First-principles data

According to AM05, a neutral Ni vacancy defect (site 1 of 2) in RuPtNi2Al4 [P4/mmm] (cell size N_atoms = 32) has an electronic DOS in a window of about ±0.4 eV centered on the Fermi energy of 0.377 states/eV per atom.